r²SCAN run on H/Si(110) with one H atop every surface Si atom, recoil ejection of SiH from the surface, whole SiH group kicked along the outward surface normal, 3 Si–Si bonds to the surface, group's Si atom 1.22 Å below the topmost atom, 1.25 nm² cell, 0 K (remark: this method missed its lab check on differences between elements' cohesive energies) finished: unrelaxed binding energy of SiH (cost of removal as a neutral unit, all atoms fixed) = 7.30 eV